DFT results

At the DFT (r2SCAN) level, Ca6NiN5 (P63/mcm) shows a C11 of 138 GPa, a C12 of 75.0 GPa, a C13 of 41.0 GPa, a C33 of 170 GPa and a C44 of 30.0 GPa.

At the r2SCAN+rVV10 shifted to the HSE06 gap level, C10H22O4SeSn2 (P-1) shows a direct optical absorption onset E_onset at 1 μm⁻¹ of 5.00 eV, a calculated optical absorption onset relative to Eg of 0.01 eV, a direct optical absorption onset E_onset at 10 μm⁻¹ of 6.33 eV, a direct optical absorption coefficient α at λ = 589 nm of 0.00 per μm and an ideal PCE at 0.5 μm absorber thickness (direct transitions only) of 0.0 %.

At the DFT (r2SCAN) level, Ca2Ir2Ga (Immm) shows a bulk modulus B of 101 GPa.

According to DFT (r2SCAN), intermetallic SrCaAu4In2 (R-3m) has an absorption cross section per unit volume of a small sphere in water from 400 to 700 nm of 35 μm²/μm³ and an absorption cross section per unit volume of a small sphere in water from 700 to 1350 nm of 4.4 μm²/μm³.